DFT results

crystal; space group; case; theory; remark; substitution energy [eV]
magnesium lanthanum silicide MgLa2Si2; P4/mbm, No. 127; Ca_La, 1 out of 12; BEEF-vdW; doubtful: it includes the strain energy of another functional's geometry; 0.71
intermetallic HfFeCo4; F-43m, No. 216; Au_Co, 1 out of 16; MACE-MPA-0 (machine-learned potential); -; 0.74
TiS2I2; -; Sb substituting for S (site 1 of 2) in a sheet, 1 in 12; r2SCAN+D3(BJ); doubtful: it includes the strain energy of another functional's geometry; 1.68
intermetallic Sr2PdCu3Sn4; C222, No. 21; La_Sr, 1 out of 6; PBEsol; -; -0.63
auricupride (AuCu3); -; Ru_Cu, 1 out of 24; PBEsol; doubtful; 1.23
Cu3AsS4; I-42m; P substituting for As, 1 in 4; rMS-RPBEl; doubtful: it includes the strain energy of another functional's geometry; -0.47
barium magnesium arsenide Ba3Mg2As4; C2/m, No. 12; Sr_Ba (6-fold site), 1 out of 12; optB88-vdW; doubtful: it includes the strain energy of another functional's geometry; -0.02
B4 MgSe; -; Ca_Mg, 1 out of 18; HSE06; -; -0.87
tungsten aluminum carbide WAlC2; P3m1, No. 156; N_C (next to 1 Al and 3 W), 1 out of 18; PET-MAD-S 1.6 (machine-learned potential); -; -1.01
C49-TiSi2; -; Pt_Si (12-fold site), 1 out of 20; LDA; doubtful: it includes the strain energy of another functional's geometry; 0.15
AgBS2; R3c, No. 161; K_Ag, 1 out of 6; PBEsol; -; -2.32
Nb5Sn; C2/m; Sb substituting for Sn, 1 in 4; PBEsol; -; -0.13
H-phase Ti2AlC; -; Mo_Ti, 1 out of 16; r2SCAN; -; 0.74
calcium manganese fluoride CaMnF6; R-3, No. 148; Sn_Ca, 1 out of 4; PBEsol; -; 4.65
WO2; Fm-3m; Sc substituting for W, 1 in 8; HSE06; -; -8.48
KBS2; R-3c; Na substituting for K, 1 in 6; LDA; doubtful: it includes the strain energy of another functional's geometry; 0.48
Ga2AlAsSb2; Pm; Sn substituting for Ga (site 3 of 4), 1 in 8; SevenNet-0 (machine-learned potential); -; 0.49
2H-BaNiO3; -; Ge_O, 1 out of 18; MS-PBEl; doubtful: it includes the strain energy of another functional's geometry; 2.88
yttrium zinc telluride Y6ZnTe2; P-62m, No. 189; S_Te, 1 out of 6; BEEF-vdW; doubtful: it includes the strain energy of another functional's geometry; -0.17
zirconium nickel silicide Zr3Ni4Si4; Immm, No. 71; Ti_Zr (12-fold site), 1 out of 9; r2SCAN+rVV10; -; 0.45
Ti2B3; C2/c; Al substituting for B (site 3 of 3), 1 in 30; r2SCAN+D3(BJ)-ATM; doubtful: it includes the strain energy of another functional's geometry; 3.37
Fe3Al2Ge; P63/mmc; Ru substituting for Fe, 1 in 18; PBEsol; -; 0.26
Y8GeAs4S3; R-3m; Al substituting for As (site 2 of 2), 1 in 8; PET-OMat-S (machine-learned potential); -; 3.39
2H-YCuO2; P63/mmc, No. 194; W_Cu, 1 out of 8; r2SCAN+rVV10; -; 3.62